First-principles data

Within MACE-MPA-0 (machine-learned potential), Sr₆Te₃S₂Se (space group C2) is found to have a volume of 33 Å³/atom.